Relaxed structures from a DFT study of C on O's site next to interstitial Cu in Al2O3 (R-3c)

They can include metastable forms, forms that only their symmetry keeps from distorting, and reference structures, such as a clean host or a free molecule. Many lattices were held, and may come from another functional. Learned potentials proposed many of the starting structures, and made any amorphous part.

A supercell with the defect (76 Al, 1 C, 1 Cu and 113 O atoms, net moment 1 μB), relaxed in HSE06:
191
Lattice="4.7596 10.9917 -4.3321 7.1393 -9.6178 -4.3321 -11.8989 -1.374 -4.3321" pbc="T T T"
Al 0.022 -0.001 -11.087
Al 0.018 -2.77 -10.596
Al -2.369 1.391 -10.587
Al 2.387 1.376 -10.593
O -3.113 -5.388 -9.751
O -0.922 -4.131 -9.75
O -3.102 -2.875 -9.787
O -0.702 -1.273 -9.804
O -3.309 0.009 -9.787
O 1.472 -0.006 -9.759
O -0.704 1.269 -9.775
O 1.656 -2.863 -9.749
O 4.032 -1.26 -9.748
O 6.208 0.008 -9.727
O 4.03 1.266 -9.746
O -3.105 2.863 -9.749
O 1.655 2.855 -9.749
O -0.923 4.115 -9.747
O -3.113 5.376 -9.749
Al -2.363 -1.37 -9.054
Al -4.764 -5.501 -8.908
Al 0.001 -5.497 -8.906
Al 2.391 -1.381 -8.908
Al 7.125 -1.376 -8.892
Al 0.002 2.743 -8.907
Al -4.756 2.75 -8.899
Al 4.752 2.752 -8.896
Al -2.398 6.853 -8.906
Al 0.038 0.007 -8.46
Al -4.757 -8.245 -8.428
Al -2.386 -4.132 -8.436
Al 2.381 -4.124 -8.424
Al -4.763 0.01 -8.424
Al 4.76 0.006 -8.421
Al -2.376 4.109 -8.416
Al 2.379 4.108 -8.424
Al -4.753 8.242 -8.426
Al 9.521 -0.001 -8.304
O -3.869 -1.442 -7.712
O -1.623 -0.109 -7.735
O -3.828 -9.619 -7.59
O -6.409 -8.351 -7.58
O -1.653 -8.353 -7.579
O -4.033 -6.764 -7.584
O 0.714 -6.746 -7.571
O -6.221 -5.502 -7.585
O -1.466 -5.488 -7.573
O 3.296 -5.48 -7.564
O -4.04 -4.247 -7.595
O 0.726 -4.231 -7.582
O 5.491 -4.228 -7.583
O -6.423 -2.645 -7.586
O -1.636 -2.634 -7.632
O 3.113 -2.635 -7.583
O 7.86 -2.641 -7.58
O 0.937 -1.375 -7.599
O 5.679 -1.376 -7.581
O 10.452 -1.388 -7.564
O -6.404 -0.116 -7.569
O 3.117 -0.111 -7.582
O 7.858 -0.115 -7.558
O -4.029 1.503 -7.604
O 0.752 1.487 -7.599
O 5.483 1.493 -7.578
O 10.255 1.495 -7.562
O -1.443 2.741 -7.585
O -6.22 2.752 -7.582
O 3.306 2.75 -7.579
O 8.061 2.759 -7.574
O -4.032 4.017 -7.589
O 0.735 4.013 -7.58
O 5.483 4.017 -7.571
O -6.408 5.603 -7.583
O -1.654 5.602 -7.578
O 3.108 5.614 -7.586
O -3.842 6.863 -7.584
O 0.931 6.865 -7.577
O -6.397 8.124 -7.591
O -1.671 8.117 -7.572
O -4.028 9.729 -7.583
Al 0.012 -2.743 -6.754
Al -7.143 -6.869 -6.735
Al -2.384 -6.873 -6.739
Al 2.367 -6.851 -6.719
Al -4.785 -2.767 -6.745
Al 4.759 -2.751 -6.739
Al 9.514 -2.765 -6.743
Al -2.343 1.347 -6.718
Al -7.136 1.382 -6.732
Al 2.389 1.374 -6.739
Al 7.127 1.388 -6.736
Al -4.752 5.488 -6.736
Al -0.005 5.493 -6.735
Al 4.762 5.498 -6.734
Al -2.384 9.616 -6.734
Al -2.428 -1.317 -6.577
Al -4.769 -5.509 -6.263
Al -0.007 -5.491 -6.258
Al 4.757 -5.501 -6.26
Al -7.154 -1.381 -6.255
Al 2.392 -1.374 -6.263
Al 7.123 -1.375 -6.254
Al -9.524 2.742 -6.256
Al -4.741 2.743 -6.254
Al 0.023 2.764 -6.26
Al 4.76 2.754 -6.252
Al -2.382 6.871 -6.257
Al 7.14 6.867 -6.257
Al 2.357 -9.591 -6.249
Al 2.374 6.853 -6.249
O -3.329 -2.847 -5.465
O -0.631 -1.467 -5.457
O 1.632 -8.121 -5.388
O 6.412 -8.128 -5.4
O -0.927 -6.864 -5.409
O 3.833 -6.856 -5.394
O -3.118 -5.634 -5.418
O 1.643 -5.603 -5.408
O 6.41 -5.608 -5.419
O -5.511 -4.041 -5.413
O -0.732 -3.996 -5.411
O 4.039 -4.011 -5.414
O -8.075 -2.759 -5.416
O 1.482 -2.761 -5.42
O 6.215 -2.749 -5.415
O -10.243 -1.488 -5.413
O -5.537 -1.544 -5.395
O 4.035 -1.488 -5.417
O -7.875 0.112 -5.415
C -3.117 0.074 -5.436
O 1.685 0.118 -5.417
O 6.397 0.119 -5.429
O -10.444 1.372 -5.416
O -5.73 1.41 -5.408
O -0.834 1.419 -5.413
O 3.85 1.38 -5.409
O -7.888 2.645 -5.407
O 1.677 2.645 -5.42
O 6.408 2.641 -5.415
O -3.108 2.72 -5.417
O -5.488 4.237 -5.415
O 4.03 4.242 -5.416
O -0.716 4.251 -5.415
O -3.302 5.513 -5.41
O 1.461 5.494 -5.413
O 6.215 5.497 -5.415
O -0.725 6.766 -5.42
O 4.03 6.764 -5.42
O 6.406 8.351 -5.422
O 3.846 9.631 -5.356
O 4.006 -9.729 -5.34
O 1.67 8.332 -5.348
Al 4.757 -8.224 -4.558
Al -2.387 -4.175 -4.592
Al 2.396 -4.132 -4.574
Al -9.518 0.001 -4.574
Al -4.822 0.008 -4.608
Al 4.764 -0.002 -4.572
Al 0.045 0.054 -4.587
Al -2.372 4.145 -4.572
Al 2.385 4.123 -4.569
Al 4.773 8.235 -4.563
Cu -2.377 -1.322 -4.371
Al 2.373 -6.87 -4.081
Al -4.802 -2.781 -4.086
Al 0.055 -2.751 -4.103
Al 4.757 -2.752 -4.095
Al -7.152 1.388 -4.088
Al -2.457 1.407 -4.116
Al 2.403 1.384 -4.09
Al 0.003 5.495 -4.092
Al 4.763 5.489 -4.09
O 3.108 -2.863 -3.251
O -6.229 -0.003 -3.253
O 0.925 4.12 -3.25
O 3.108 5.383 -3.254
O 3.106 -5.383 -3.246
O 0.926 -4.125 -3.249
O -1.633 -2.832 -3.226
O 0.732 -1.255 -3.247
O -1.447 0.041 -3.15
O 3.306 -0.001 -3.247
O -4.066 1.285 -3.165
O 0.751 1.267 -3.241
O -1.66 2.868 -3.247
O 3.116 2.865 -3.246
O -4.068 -1.337 -3.123
Al 2.382 -1.378 -2.407
Al -0.009 2.748 -2.414
Al -2.395 -1.361 -2.139
Al 0.017 0.01 -1.913
